Crystal  Symmetry  System  Method  Remark  Result
a-InGaZnO (In:Ga:Zn = 2:1:2)  -  O atom (bonded to 4 In at 2.11 to 2.46 Å), defect-free, melt-quenched sample 2  HSE06 on r2SCAN geometries  such values missed their lab check; a learned potential made the glass  ¹⁷O quadrupole coupling constant (C_Q) -2.65 MHz
Al7BN8  Cm, no. 8  Y_{Al}, atomically ordered alloy, substitution at the 4b Wyckoff site, 4 neighbouring N atoms, average site–N distance 1.90 Å  DD-RSH-CAM  a further charge may be stable  most positive stable charge 3 e
gas-phase reaction VO(OtBu)3 → VO(OH)(OtBu)2 + Me2C=CH2  -  -  ωB97M-V//PBE0-D3(BJ)  not checked against measurements  ΔH_rxn at 298 K 77.9 kJ mol⁻¹; Gibbs free energy of reaction at 298 K and 1 bar 18 kJ mol⁻¹; Gibbs free energy of reaction at 500 K and 1 bar -25 kJ mol⁻¹; Gibbs free energy of reaction at 700 K and 1 bar -67 kJ mol⁻¹
gas-phase reaction InCl(OH)2 → InCl(OH) + OH  -  -  r2SCAN-D4//PBE0-D3(BJ)  not checked against measurements  bond-breaking enthalpy at 298 K 328.4 kJ mol⁻¹
otherwise H-passivated Si(001)-2×1 surface  -  reaction SnCl4(g) → SnCl3* + Cl* (dissociative adsorption) at the two atoms of one dimer (bare Ge and bare Ge), periodic surface cell, 2.36 nm²  RPBE//r2SCAN+rVV10  not checked against measurements  reaction energy ΔE, separated reactants → product -1.48 eV
reaction TaI5(g) + e⁻ → TaI4⁺(g) + I(g) + 2e⁻  -  -  B2GP-PLYP-D3(BJ)//ωB97X-D3(BJ)  not checked against measurements  thermodynamic threshold energy at 0 K 8.63 eV
perovskite CaTiO3 with 1 Ca for Ti and 1 O vacancy in 8 formula units  -  lowest arrangement found, stress-free, space group P1, pseudocubic axes a ≤ b ≤ c  LDA  the same calculation in r2SCAN+rVV10 missed its lab check; the cell is polar, so this may be a frozen ferroelectric's response  soft-mode wavenumber along a 63 1/cm; ω_soft (E ∥ b) 95 1/cm; polar soft-mode frequency ωSM along c 150 1/cm; relative contribution of the soft mode to the lattice dielectric constant along a 0.14; soft-mode share of the b-axis lattice permittivity 0.31; Δε_soft/ε_ion along c 0.16
2L GaSe in the parallel AbbA BccB structure  -  sites labeled bottom to top, uppercase for anions, external vertical electric field D/ε0, upward taken as positive, frozen geometry  LDA  not checked against measurements  calculated bandgap at an external field of -2 V/nm 1.546 eV; calculated bandgap at an external field of -1 V/nm 1.569 eV; calculated bandgap at an external field of -0.4 V/nm 1.575 eV; calculated bandgap at an external field of 0 V/nm 1.576 eV; calculated bandgap at an external field of 0.4 V/nm 1.573 eV; calculated bandgap at an external field of 1 V/nm 1.564 eV
TiCl4 adsorbed on AlN(0001), F-terminated at θ = 3/4 with respect to top Al  -  intact molecule, surface coverage 1.00 nm^-2  rev-vdW-DF2//r2SCAN+rVV10  not checked against measurements; the slab has an unscreened polarization field; a bond of the surface opens  E_slab+ads − E_slab − E_ads,free -2.20 eV
ZrO2  P42/nmc  Ag on Zr's site  G0W0@r2SCAN + r2SCAN relaxation energies  less sure for a partly filled d or f shell; a charge may not be stable; the host's gap may be too narrow; not converged with the cell's size; not checked against measurements  (+1/0) level relative to the valence band maximum 1.35 eV; (0/−1) level relative to the valence band maximum 1.38 eV
a single Cu adatom on one layer of pseudomorphic Mo on Ta(110)  -  -  r2SCAN+rVV10  the added element's arrangement is assumed  shortest distance to an Mo atom at the most stable adsorption site 2.50 Å; height above the topmost atom of the clean surface at the most stable adsorption site 1.75 Å; Bader charge q in the most favorable site -0.32 e; magnitude of the adatom's Hirshfeld magnetic moment (spin only) at the lowest-energy site 0.00 μ_B
surface reaction CH3CC* + O* ⟶ CH2CC* + OH* on the W(110) slab  -  -  rev-vdW-DF2  not checked against measurements  reaction energy with each species adsorbed separately 1.41 eV